Computed values

Compound	Space group	Method	Remark	Heat of formation [eV atom⁻¹]
PdCu4	Immm, No. 71	PET-OMAD-S (machine-learned potential)	-	-0.06
Y6As2SbBi3	C2/m, No. 12	AM05	doubtful: it includes the strain energy of another functional's geometry	-1.18
PtCu3Al	Imm2, No. 44	WC	doubtful: it includes the strain energy of another functional's geometry	-0.36
Zn2SbMn3O8	R-3m	optPBE-vdW	not the ground state	-1.63
MoSn3S6Se2	Pm, No. 6	rev-vdW-DF2	-	-0.47
SrPtO3	Cmcm, No. 63	DFT-HSE06	-	-1.58
TaMo3Se7Te	P3m1, No. 156	rev-vdW-DF2	-	-0.65
Fe4Pt3Mn	Pmmm, No. 47	DFT-PBEsol	-	-0.07
NiAg6	I4/mmm	DFT-r2SCAN	doubtful: it includes the strain energy of another functional's geometry	0.10
Ba2SrIrS6	Fm-3m, No. 225	SevenNet-l3i5 (machine-learned potential)	-	-1.06
ZrRe3S5Te3	P3m1, No. 156	MACE-MPA-0 (machine-learned potential)	doubtful: it includes the strain energy of another functional's geometry	-0.31
Li3LuBi2	P-3m1, No. 164	r2SCAN-L	doubtful: it includes the strain energy of another functional's geometry	-0.67